First-principles data

Cs₂MnBr₄ [P4₂/nnm, tetragonal]
functional: r2SCAN
formation energy: -1.68 eV atom⁻¹

MgMn₃Ni₄Sb₄ [P-43m, cubic]
functional: r2SCAN
shear modulus: 55 GPa
E: 141 GPa

Zn₃Mo₂N₄ [P-3m1, trigonal]
functional: r2SCAN
net magnetic moment μ: 0.00 μB per atom

MgVO2 [P2/c], (201) surface
functional: r2SCAN
surface energy: 1.61 J/m2

InSiS [P-3m1, trigonal]
functional: r2SCAN+rVV10
formation energy: -0.44 eV atom⁻¹

RhVS₄ [P-1, triclinic]
functional: r2SCAN+rVV10
mean atomic volume: 16.8 Å^3/atom

SrAcFeReO₆ [P4/mmm, tetragonal]
functional: r2SCAN+U
formation energy: -2.61 eV atom⁻¹

Y₅Si₂ [C2/m, monoclinic], ISPIN = 1
functional: r2SCAN
mean atomic volume: 27.1 Å^3/atom

Zn6SbAs3 [Ia-3]
functional: HSE06+D3
net magnetic moment μ: 0.00 μB per atom

TcTe₂O₆ [I4cm, tetragonal]
functional: r2SCAN
mean atomic volume: 14.9 Å^3/atom

B4O5S [C2]
functional: r2SCAN+rVV10
density ρ: 2.17 g/cm^3
formation energy with respect to competing phases: 64 meV atom⁻¹
cohesive energy of the solid: 6.42 eV atom⁻¹

Sc₃B₄C [C2/m, monoclinic]
functional: r2SCAN
cohesive energy of the solid: 6.33 eV atom⁻¹
D(EF): 0.303 per eV per atom

BaCu4O5 [C2/m]
functional: r2SCAN
mean atomic volume: 14.2 Å^3/atom

RaRhCuH₆ [P2₁/c, monoclinic]
functional: r2SCAN
density ρ: 6.60 g/cm^3
formation energy with respect to competing phases: -10 meV atom⁻¹
cohesive energy of the solid: 3.12 eV atom⁻¹

CaRu₂O₄ [Pnma, orthorhombic]
functional: r2SCAN
formation energy: -1.64 eV atom⁻¹

TlAgF₄ [C2/c, monoclinic]
functional: derived from G0W0@HSE06
G₀W₀ quasiparticle gap opening relative to HSE06: 1.52 eV